Simulation summary

DFT (r2SCAN) gives a Zn atom (bonded to 4 O; 3.72 Å from the defect) at an O vacancy (charge 0; the missing O was bonded to 1 Ga and 3 Zn; nearest metals Zn at 1.7 Å, Ga at 1.8 Å, Zn at 2.2 Å, Zn at 3.3 Å and Zn at 3.5 Å) in amorphous InGaZnO4 of low density (5.53 g/cm³) (remark: such values missed their lab check; a learned potential made the glass; the sign means little, as η is near 1) an electric quadrupole interaction constant C_Q(⁶⁷Zn) of 27.8 MHz and an EFG asymmetry parameter η of 0.91.
HSE06 on r2SCAN geometries gives a Zn atom (bonded to 3 O and 1 H; to 4 O without the defect; 1.67 Å from the defect) at interstitial H (charge -1; as H on metal; nearest metals Zn at 1.7 Å, Zn at 1.7 Å, In at 2.7 Å, In at 3.0 Å and Zn at 3.0 Å) in a-In-Zn-O (cation ratio In:Zn = 1:5) (remark: such values missed their lab check; a learned potential made the glass; usually not the lowest form at this charge) an electric quadrupole interaction constant C_Q(⁶⁷Zn) of 13.8 MHz.